vdW-DF2 gives Li₂YLuPt₂Ge₂ (P-4m2, No. 115) (remark: doubtful: it includes the strain energy of another functional's geometry) a ΔE_mix vs. F-43m LiLuPtGe and F-43m LiYPtGe of -0.297 meV per atom.